compound, symmetry, system, theory, result
ScHfVMo3C6, P-6c2, -, r2SCAN meta-GGA, magnetic moment 0.00 μB per atom
AlTiN2, P4/mmm, "neutral N vacancy, N-rich", r2SCAN meta-GGA, formation energy 3.19 eV
Zn3Sn2O7, #36, -, r2SCAN meta-GGA, volume 11.1 Å³ per atom
Zn5GeF12, #12, -, HSE06 hybrid DFT, magnetic moment 0.00 μB per atom
KSr7Cu4(AsO4)7(SO4), #6, -, r2SCAN+U, density 4.10 g/cm³; energy above competing phases 18 meV/atom
LiSi3CN3, #36, -, r2SCAN meta-GGA, hole self-trapping energy 0.47 eV; depth of the self-trapped hole's level 1.21 eV
Cu4SiP11, P-4, -, r2SCAN meta-GGA, density 3.75 g/cm³; energy above competing phases 56 meV/atom; cohesive energy 3.72 eV/atom; states at Fermi level 0.36 per eV per atom
KNaMgSnSe4, #13, -, HSE06 hybrid DFT, calculated least direct gap 1.73 eV
CdBeTe2, #115, -, r2SCAN+rVV10, density 5.57 g/cm³; cohesive energy 2.99 eV/atom
NaCd26Se26I, #216, -, HSEsol, formation energy -0.73 eV per atom
Pd6Pb2B, #225, -, r2SCAN meta-GGA, density 12.17 g/cm³; energy above competing phases 21 meV/atom; cohesive energy 4.32 eV/atom; states at Fermi level 0.56 per eV per atom
Cu13Ta4Nb8O36, #12, -, r2SCAN meta-GGA, volume 13.7 Å³ per atom
TlGeAsO6, #163, wavelength: 589, HSE06 hybrid DFT, refractive index at 589 nm on HSE06's bands 2.07; birefringence at 589 nm on HSE06's bands 0.020
Cs2AuH2, R-3m, -, r2SCAN+rVV10, "barrier to sliding 0.22 meV/Å²; barrier to sliding, at the harder gap if there are two 0.22 meV/Å²"
Na2Sc6S9, #162, -, r2SCAN meta-GGA, formation energy -2.08 eV per atom
PdSiSe3, #83, -, rev-vdW-DF2, volume 24.3 Å³ per atom
CaSiF6, Pn-3, -, r2SCAN meta-GGA, energy above competing phases -63 meV/atom
FeCo2B3, Pnma, dilute Cu solute, r2SCAN meta-GGA, heat of solution of Cu 0.27 eV; heat of solution of Cu at saturation 0.27 eV; change of volume by one atom of Cu 0.5 Å³; excess of the heat at saturation over that from the element 0.00 eV
Ba12Br5F19, P-62m, -, r2SCAN meta-GGA, formation energy -3.87 eV per atom
Li2Pt2Ga3Si, #115, (112) facet, r2SCAN meta-GGA, surface energy 0.74 J/m²
Ta4Ni3Os3Rh2, #6, "(101) facet, no spin", r2SCAN meta-GGA, surface energy 2.86 J/m²
LiZr2N3, P-3m1, -, r2SCAN meta-GGA, formation energy -1.66 eV per atom
ordered MgIn0.5Al1.5Te2Se2, #1, -, r2SCAN+rVV10, volume 29.3 Å³ per atom
NaMoAs, R-3, -, "a learned potential, on a structure that the potential relaxed and DFT didn't", "volume by a learned potential, on a structure that it relaxed and DFT didn't 20.89 Å³ per atom; formation energy by a learned potential, on a structure that it relaxed and DFT didn't -0.318 eV per atom; energy above rivals by a learned potential, on a structure that it relaxed and DFT didn't 67 meV per atom"